First-principles data

(0001)-oriented D019 Ir$_{3}$W surface, 11.0-Å-thick slab; MACE-MPA-0 (machine-learned potential); surface energy γ 2.47 J/m2
(111)-oriented L12-ordered Au$_{3}$Cu surface, 9.2-Å-thick slab; GGA-PBE (remark: doubtful: it includes the strain energy of another functional's geometry); surface energy γ 1.01 J/m2